Calculated properties

hydroxylated α-cristobalite SiO2(101) with 4.9 single silanols per nm², reaction O-Co(C5H5)* + MeOH → O-Co(OMe)* + CpH (co-reactant's ligand exchange; following O-H* + CoCp2 → O-Co(C5H5)* + CpH; the grafted Co is bonded to one O and one OH of the surface), cell cross-section 1.63 nm² parallel to the surface
functional: r2SCAN+rVV10
remark: the reference surface isn't in its lowest form; the reference surface relaxed to a lower form
TS distance between the H and C atoms that become bonded: 1.34 angstrom
TS distance between the Co and O atoms that become bonded: 2.00 angstrom
d(O–H) at the TS (bond cleaved): 1.32 angstrom
TS bond length r(Co–C), shortest of 5 bonds broken in the reaction: 2.19 angstrom
TS bond length r(Co–C), longest of 5 bonds broken in the reaction: 3.19 angstrom
minimum possible magnitude of the imaginary frequency at the saddle point: 1088 cm-1

amorphous SiO2 with one OH group to six Si (modelled as Si36O75H6), reaction Si-O + HBr → Si-Br + H-O of one molecule with one Si-O bond, at one 1.64 Å bond picked for a low transition state, with the attacked Si bonded to 4 O, and the leaving O to 2 Si at an angle of 125° to the bond
functional: PBE0-D3(BJ) on r2SCAN+rVV10 geometries
remark: the glass is a bond-switching model
calculated electronic gap of the cell at k = 0 before the gas molecule enters: 8.32 eV
calculated cell bandgap at the Γ point with the molecule adjacent, prior to reaction: 7.42 eV
calculated Γ-point electronic gap of the cell in the reaction's final state: 7.46 eV

B diffusion along the coincidence interface of Rh(111) with N-terminated wurtzite AlN(000-1), periodic interface cell with 4:3 surface cells, 30° between the lattices, AlN strain -0.1% × -0.1%
functional: DFT-PBEsol
remark: the same calculation in r2SCAN missed its lab check; an idealized interface
energy barrier for interstitial boron migration parallel to [-101]: 1.23 eV
energy barrier for interstitial boron migration parallel to [1-21]: 1.23 eV

gallium zinc oxide (amorphous, 1 Ga per 2 Zn), O atom (bonded to 2 Ga and 1 Zn; 3.54 Å from the defect) at interstitial H (charge -1; as a hydroxyl; nearest metals Zn at 2.4 Å, Zn at 2.6 Å, Zn at 2.6 Å, Zn at 2.6 Å and Zn at 2.7 Å)
functional: LAK on r2SCAN geometries
remark: such values missed their lab check; a learned potential made the glass; metals trap two of the electrons, and in HSE06 such forms are almost never as stable as charge +1; includes a lasting rearrangement of the glass
¹⁷O QCC (C_Q): 4.44 MHz

O vacancy with 2 N in place of 2 O beside it near the interface of Al2O3 on GaN(0001), depth 0.8 Å in a-Al2O3 from interface 1 with the Ga face (0001) of GaN
functional: hybrid DFT (HSE06)
remark: one site in one model; a metastable level; involves a charge at which two N have bonded as N2 or its anion; the defect moves or rebonds away from this site; includes a wider rearrangement of the stack; this method missed its lab check
+3/+2 CTL relative to the GaN VBM: 1.47 eV
+2/+1 CTL relative to the GaN VBM: 1.63 eV

GaN(10-10) surface with each top-layer Ga capped by one OH and each top-layer N by one H, band of the antisymmetric Ga-N stretch of NH bonded to three Ga (mixed with the Ga-O stretch of OH bonded to Ga; 11 modes per cell), cell covering 1.0 square nanometres
functional: rev-vdW-DF2
remark: less sure, as it couples to atoms that were held
intensity-weighted average harmonic wavenumber: 576 cm-1

anatase titanium dioxide, Zn_{Ti} center, charge 0, atom: Zn with 5 O at 1.94 to 2.15 Å, part of the defect
functional: r2SCAN ΔSCF
remark: such values missed their lab check, which had only other elements; metastable, as the same atoms form a lower defect
Zn 2p core-level binding energy shift relative to substitutional Zn on the Ti site in charge state -2: 0.47 eV
initial-state contribution to the Zn 2p core-level shift relative to substitutional Zn on the Ti site in charge state -2: 0.53 eV
Zn 2p XPS shift due to final-state effects (referenced to zinc substituting for titanium in the -2 charge state): -0.06 eV

hydroxylated monoclinic HfO2(001) slab carrying 7.6 bridging OH groups per square nanometer, band of the O-H stretch of weakly hydrogen-bonded OH bonded to two Hf (one mode per cell) at the reacting site before the step O-H* + O-HfCl3* → (O)2HfCl2* + HCl (earlier: HfCl4 binds at O-H and loses Cl as HCl; one surface proton had also moved), cell covering 1.1 square nanometres
functional: DFT-PBEsol
remark: such values missed their lab check in r2SCAN+rVV10
harm. freq.: 3583 cm-1